We ran r2SCAN on Ca3Ir4Ge4 (310) (space group I-43m, No. 217) (remark: perhaps lowered by a distortion) and found that its surface energy is 1.35 J m-2.